With G₀W₀@r2SCAN (with r2SCAN's spin-orbit coupling added), we obtain for LuB3O6 (Cc) a theoretical direct QP gap (G₀W₀+SOC) of 8.32 eV and a lowest direct bandgap relative to the fundamental bandgap (one-shot GW with spin-orbit interaction) of 0.11 eV.
With G₀W₀@r2SCAN (with r2SCAN's spin-orbit coupling added), we obtain for BeZn2Se2Br2 (P-4m2, No. 115) a theoretical direct QP gap (G₀W₀+SOC) of 4.73 eV and a lowest direct bandgap relative to the fundamental bandgap (one-shot GW with spin-orbit interaction) of 0.00 eV.
Calculations on Ruddlesden-Popper SnBa2O4 with G₀W₀@r2SCAN (with r2SCAN's spin-orbit coupling added) yield a theoretical direct QP gap (G₀W₀+SOC) of 5.15 eV and a lowest direct bandgap relative to the fundamental bandgap (one-shot GW with spin-orbit interaction) of 0.35 eV.
With G₀W₀@r2SCAN, we obtain for MgS (F-43m) a theoretical direct QP gap (G₀W₀+SOC) of 5.59 eV and a lowest direct bandgap relative to the fundamental bandgap (one-shot GW with spin-orbit interaction) of 0.00 eV.
With G₀W₀@r2SCAN (with r2SCAN's spin-orbit coupling added), we obtain for Nb3LaO6 (P6_322, No. 182) a theoretical direct QP gap (G₀W₀+SOC) of 2.19 eV and a lowest direct bandgap relative to the fundamental bandgap (one-shot GW with spin-orbit interaction) of 0.00 eV.
Calculations on NaLiCa4Sb2O2 (Pmm2) with G₀W₀@r2SCAN (with r2SCAN's spin-orbit coupling added) yield a theoretical direct QP gap (G₀W₀+SOC) of 2.07 eV and a lowest direct bandgap relative to the fundamental bandgap (one-shot GW with spin-orbit interaction) of 0.00 eV.
With G₀W₀@r2SCAN (with r2SCAN's spin-orbit coupling added), we obtain for BeZn3Se4 (P-43m, No. 215) a theoretical direct QP gap (G₀W₀+SOC) of 3.27 eV and a lowest direct bandgap relative to the fundamental bandgap (one-shot GW with spin-orbit interaction) of 0.00 eV.
Calculations on V2O5 (P6/mmm) with G₀W₀@r2SCAN yield a theoretical direct QP gap (G₀W₀+SOC) of 1.54 eV and a lowest direct bandgap relative to the fundamental bandgap (one-shot GW with spin-orbit interaction) of 0.57 eV.
Calculations on MgAl2SiAs4 (I-4) with G₀W₀@r2SCAN (with r2SCAN's spin-orbit coupling added) yield a theoretical direct QP gap (G₀W₀+SOC) of 2.11 eV and a lowest direct bandgap relative to the fundamental bandgap (one-shot GW with spin-orbit interaction) of 0.05 eV.
Calculations on Hg2BaAs2 (I4_1/amd, No. 141) with G₀W₀@r2SCAN (with r2SCAN's spin-orbit coupling added) yield a theoretical direct QP gap (G₀W₀+SOC) of 1.37 eV and a lowest direct bandgap relative to the fundamental bandgap (one-shot GW with spin-orbit interaction) of 0.05 eV.
Calculations on AuTlS (Cmcm, No. 63) with G₀W₀@r2SCAN (with r2SCAN's spin-orbit coupling added) yield a theoretical direct QP gap (G₀W₀+SOC) of 1.15 eV and a lowest direct bandgap relative to the fundamental bandgap (one-shot GW with spin-orbit interaction) of 0.03 eV.
With G₀W₀@r2SCAN (with r2SCAN's spin-orbit coupling added), we obtain for KSbO5H4 (P4/m, No. 83) a theoretical direct QP gap (G₀W₀+SOC) of 6.02 eV and a lowest direct bandgap relative to the fundamental bandgap (one-shot GW with spin-orbit interaction) of 0.71 eV.
Calculations on TiHf2O6 (C2/c, No. 15) with G₀W₀@r2SCAN (with r2SCAN's spin-orbit coupling added) yield a theoretical direct QP gap (G₀W₀+SOC) of 5.26 eV and a lowest direct bandgap relative to the fundamental bandgap (one-shot GW with spin-orbit interaction) of 0.00 eV.
Calculations on NbOI2 (C2, No. 5) with G₀W₀@r2SCAN (with r2SCAN's spin-orbit coupling added) yield a theoretical direct QP gap (G₀W₀+SOC) of 1.91 eV and a lowest direct bandgap relative to the fundamental bandgap (one-shot GW with spin-orbit interaction) of 0.08 eV.
Calculations on NbTlI6 (R3, No. 146) with G₀W₀@r2SCAN (with r2SCAN's spin-orbit coupling added) yield a theoretical direct QP gap (G₀W₀+SOC) of 1.21 eV and a lowest direct bandgap relative to the fundamental bandgap (one-shot GW with spin-orbit interaction) of 0.00 eV.
With G₀W₀@r2SCAN (with r2SCAN's spin-orbit coupling added), we obtain for ZnMgTe2 (R3m, No. 160) a theoretical direct QP gap (G₀W₀+SOC) of 2.57 eV and a lowest direct bandgap relative to the fundamental bandgap (one-shot GW with spin-orbit interaction) of 0.00 eV.
Calculations on Li2I3 (C2/m, No. 12) with G₀W₀@r2SCAN (with r2SCAN's spin-orbit coupling added) yield a theoretical direct QP gap (G₀W₀+SOC) of 3.67 eV and a lowest direct bandgap relative to the fundamental bandgap (one-shot GW with spin-orbit interaction) of 0.40 eV.
Calculations on Zn5BeSe4Br4 (P-42m) with G₀W₀@r2SCAN (with r2SCAN's spin-orbit coupling added) yield a theoretical direct QP gap (G₀W₀+SOC) of 4.07 eV and a lowest direct bandgap relative to the fundamental bandgap (one-shot GW with spin-orbit interaction) of 0.00 eV.
With G₀W₀@r2SCAN (with r2SCAN's spin-orbit coupling added), we obtain for ZnSi2Te (R3m, No. 160) a theoretical direct QP gap (G₀W₀+SOC) of 1.70 eV and a lowest direct bandgap relative to the fundamental bandgap (one-shot GW with spin-orbit interaction) of 0.64 eV.
Calculations on HfSi2O6 (C2/c, No. 15) with G₀W₀@r2SCAN (with r2SCAN's spin-orbit coupling added) yield a theoretical direct QP gap (G₀W₀+SOC) of 9.00 eV and a lowest direct bandgap relative to the fundamental bandgap (one-shot GW with spin-orbit interaction) of 0.04 eV.
With G₀W₀@r2SCAN (with r2SCAN's spin-orbit coupling added), we obtain for CdAs2 (I4_122, No. 98) a theoretical direct QP gap (G₀W₀+SOC) of 1.54 eV and a lowest direct bandgap relative to the fundamental bandgap (one-shot GW with spin-orbit interaction) of 0.60 eV.
Calculations on Pb2SrSeS2 (Immm, No. 71) with G₀W₀@r2SCAN (with r2SCAN's spin-orbit coupling added) yield a theoretical direct QP gap (G₀W₀+SOC) of 1.74 eV and a lowest direct bandgap relative to the fundamental bandgap (one-shot GW with spin-orbit interaction) of 0.00 eV.
Calculations on CsSbO5H4 (P-1, No. 2) with G₀W₀@r2SCAN (with r2SCAN's spin-orbit coupling added) yield a theoretical direct QP gap (G₀W₀+SOC) of 6.75 eV and a lowest direct bandgap relative to the fundamental bandgap (one-shot GW with spin-orbit interaction) of 0.05 eV.
Calculations on Be2GeSiN4 (Pmn2_1, No. 31) with G₀W₀@r2SCAN (with r2SCAN's spin-orbit coupling added) yield a theoretical direct QP gap (G₀W₀+SOC) of 6.50 eV and a lowest direct bandgap relative to the fundamental bandgap (one-shot GW with spin-orbit interaction) of 0.00 eV.
Calculations on LiI (I4/mmm, No. 139) with G₀W₀@r2SCAN (with r2SCAN's spin-orbit coupling added) yield a theoretical direct QP gap (G₀W₀+SOC) of 5.40 eV and a lowest direct bandgap relative to the fundamental bandgap (one-shot GW with spin-orbit interaction) of 0.00 eV.
Calculations on wurtsalt ZrZnN2 (P3m1, No. 156) with G₀W₀@r2SCAN (with r2SCAN's spin-orbit coupling added) yield a theoretical direct QP gap (G₀W₀+SOC) of 3.85 eV and a lowest direct bandgap relative to the fundamental bandgap (one-shot GW with spin-orbit interaction) of 0.70 eV.
Calculations on HfO2 (Pmn2_1, No. 31) with G₀W₀@r2SCAN (with r2SCAN's spin-orbit coupling added) yield a theoretical direct QP gap (G₀W₀+SOC) of 6.09 eV and a lowest direct bandgap relative to the fundamental bandgap (one-shot GW with spin-orbit interaction) of 0.26 eV.
With G₀W₀@r2SCAN (with r2SCAN's spin-orbit coupling added), we obtain for HfZnN2 (P3m1, No. 156) a theoretical direct QP gap (G₀W₀+SOC) of 3.68 eV and a lowest direct bandgap relative to the fundamental bandgap (one-shot GW with spin-orbit interaction) of 0.33 eV.
Calculations on Tl6Ti2O6S (C2/m) with G₀W₀@r2SCAN (with r2SCAN's spin-orbit coupling added) yield a theoretical direct QP gap (G₀W₀+SOC) of 2.60 eV and a lowest direct bandgap relative to the fundamental bandgap (one-shot GW with spin-orbit interaction) of 0.25 eV.
Calculations on Sc2SeS2 (Immm, No. 71) with G₀W₀@r2SCAN (with r2SCAN's spin-orbit coupling added) yield a theoretical direct QP gap (G₀W₀+SOC) of 2.96 eV and a lowest direct bandgap relative to the fundamental bandgap (one-shot GW with spin-orbit interaction) of 0.48 eV.
With G₀W₀@r2SCAN (with r2SCAN's spin-orbit coupling added), we obtain for MoBeO4 (P3_121, No. 152) a theoretical direct QP gap (G₀W₀+SOC) of 6.94 eV and a lowest direct bandgap relative to the fundamental bandgap (one-shot GW with spin-orbit interaction) of 0.00 eV.
Calculations on YScB2O6 (R-3, No. 148) with G₀W₀@r2SCAN (with r2SCAN's spin-orbit coupling added) yield a theoretical direct QP gap (G₀W₀+SOC) of 8.03 eV and a lowest direct bandgap relative to the fundamental bandgap (one-shot GW with spin-orbit interaction) of 0.00 eV.